First-principles data

We ran r2SCAN meta-GGA on Eu2(CO3)3 (C2) and found that its bulk-to-shear modulus ratio is 2.09, its longitudinal speed of sound is 4.69 km s⁻¹, its transverse wave speed cT is 2.53 km s⁻¹, its Debye velocity is 2.83 km s⁻¹, its Debye temperature θD is 347 K and its minimal lattice thermal conductivity (k_min) is 0.92 W m⁻¹ K⁻¹.